Simulation summary

Formula	Space group	System	Method	Remark	Result
BaBi₂Mg₂	Fmmm, orthorhombic	-	hybrid DFT (HSE06)	-	calculated band gap 0.59 eV
ceria (CeO2)	Fm-3m	C substituting for O, 1 in 32	PBEsol+U	-	net spin moment of the cell 1.999 μB; largest spin moment on one atom 0.674 μB
Ga₄P₃Sb	Cm, monoclinic	(010) surface plane, 5.9 Å film	DFT (r2SCAN)	-	ionization potential 5.39 eV
Zr3GaN	Cmcm	-	DFT-PBEsol	-	elastic Debye temperature 467.1 K
MgRh₅Zr₄	P4/mmm, tetragonal	(110) surface plane, 9.2 Å film	hybrid DFT (HSE06)	doubtful: it includes the strain energy of another functional's geometry	surface energy 1.46 J/m2
Nb4Mo3Cr	P4/mmm	V substituting for Nb (8-fold site), 1 in 16	optB88-vdW	-	density of states within about 0.4 eV of the Fermi level 0.800 states/eV per atom
Ge₂NiSi₂Ti₃	Pm, monoclinic	-	DFT-PBEsol	-	density of states within about 0.4 eV of the Fermi level 0.598 states/eV per atom
Ca₂CdI₆	P-31m, trigonal	-	optB86b-vdW	doubtful	electron effective mass 0.44 m_e
Co3Si	P63/mmc	V substituting for Co, 1 in 18	PET-OMat-S (machine-learned potential)	-	substitution energy -0.44 eV
La₂Ni₄PtSb₃	C222, orthorhombic	Sn_Sb (5-fold site), 1 in 9	MACE-MPA-0 (machine-learned potential)	-	substitution energy 0.57 eV
InNbZr₂	P4/mmm, tetragonal	(110) surface plane, 5.0 Å film	PBEsol+DMFT	-	largest lasting moment of a d shell in the paramagnet 0.171 μB; largest instantaneous moment of a d shell 1.783 μB; mass enhancement of the quasiparticles 1.050
As₂O₆Ra	P-31m, trigonal	(10-11) surface plane, 13.9 Å film	hybrid DFT (HSE06)	-	mean distance to the nearest neighbour 1.898 Å; distance between the film's outermost nuclei 12.57 Å; shortest distance between two atoms 1.672 Å
AsGa₂In₄P₅	Pm, monoclinic	-	DFT (r2SCAN)	-	lattice constant a 5.795 Å; lattice constant b 4.081 Å; lattice constant c 12.30 Å
Hf3TaMn4	P4/mmm	-	DFT-PBEsol	-	elastic constant C13 98.34 GPa; elastic constant C33 327.6 GPa; elastic constant C44 65.15 GPa; largest spin moment on one atom 0.620 μB; Poisson's ratio (Hill average) 0.303; longitudinal speed of sound in a polycrystal 4.689 km/s
Sn₂SrTe₃	P-3m1, trigonal	(11-20) surface plane, 4.5 Å film	hybrid DFT (HSE06)	-	ionization potential 5.05 eV
BaGe₆	P2₁/m, monoclinic	-	DFT (r2SCAN)	-	lattice constant a 4.770 Å; lattice constant b 12.52 Å; lattice constant c 5.911 Å
CaTiF6	Fm-3m	O substituting for F, 1 in 24	DFT (r2SCAN)	-	net spin moment of the cell 1 μB; largest spin moment on one atom 0.775 μB
cubic CaF₂	-	Ru_Ca, 1 in 8	hybrid DFT (HSE06)	doubtful: the cell's symmetry or starting geometry may have kept it from a lower structure	calculated gap between filled and empty levels 2.101 eV
InAl3As2Sb2	Cm	-	evGW@r2SCAN	-	calculated widest gap near the Fermi level 1.282 eV; calculated gap between filled and empty levels 1.282 eV
Y2ZnMnO6	C2/m	Fe substituting for Mn, 1 in 4	hybrid DFT (HSE06)	-	lattice constant a 9.335 Å; lattice constant b 5.300 Å; lattice constant c 5.343 Å; mean distance from the doped site to its 6 nearest neighbours 1.917 Å; change in volume per atom 0.523 %
Ga₄Ir₃PtSr₂	P-4m2, tetragonal	neutral Ptᵢ, 30-atom cell, from the pure elements	DFT-PBEsol	-	formation energy 1.49 eV
MgSSe₂Zn₂	Imm2, orthorhombic	(010) surface plane, 10.0 Å film	hybrid DFT (HSE06)	-	calculated band gap 3.07 eV
AsNi₂PPd₂	P4mm, tetragonal	-	DFT-PBEsol	-	elastic constant C33 270.1 GPa; elastic constant C44 13.03 GPa; Poisson's ratio (Hill average) 0.457; longitudinal speed of sound in a polycrystal 4.668 km/s; transverse speed of sound in a polycrystal 1.314 km/s; elastic Debye temperature 189.0 K
Bi₂F₂OS	Pmc2₁, orthorhombic	(110) surface plane, 3.4 Å film	DFT (r2SCAN)	-	electron affinity 4.02 eV